According to rev-vdW-DF2, the reaction Ti(cyclo[CCHCHCHCHCH])(C6H6)* → Ti(C6H6)* + cyclo[CCHCHCHCHCH]* on Si-terminated TiSi(210) (axes b < c < a) (remark: the saddle has no imaginary mode on a rigid slab) has a Ti-C distance in the transition state (breaking bond) of 3.23 Å, a net Bader charge on the adsorbate in the transition state of -0.83 e and a zero-point correction to the forward barrier of 0.02 eV.